Computed values

crystal & symmetry & system & theory & remark & binding energy (positive if bound) for C_Si[0] + Oᵢ[2-] -> (C_Si–Oᵢ)[2-] [eV] \\
\hline
α-quartz silicon dioxide & P3₂21, no. 154 & O–C defect pair (Oᵢ–C_Si) & HSE06 & C_Si–O_i(-2) is lower with its parts further apart & 0.24 \\